A surface Zn atom (bonded to 3 O, and to N of the adsorbate; 1.6 Å below the adsorbate-free surface's top heavy atom) beside reacted ZrCp(NMe2)3 (split into C9H17N2Zr (on O and Zn) and C2H6N (on Ga)) on bare a-InGaZnO4 surface (adsorbed at an areal density of 0.86/nm²) was studied in PBEsol ΔSCF on r2SCAN+rVV10 geometries (remark: its lab check passed, but had no case like this; one small patch, and a learned potential made the glass; its calibration, in a metal, may not carry over; other products may be lower), where its Zn 2p3/2 core-electron binding energy (CEBE) from the adsorbate-free substrate's vacuum level on a scale anchored to one measured line equals 1026.94 eV.